Simulation summary

475 °C-annealed GaP with an InP content of 45% and beryllium doping of 10^18.27 cm⁻³ (growth conditions: 1000 °C, anion share 0.55, 10^−1 bar hydrogen)
functional: HSE (33% exact exchange) defect and phase energies in mass action
supersaturation Δμ: -0.163 eV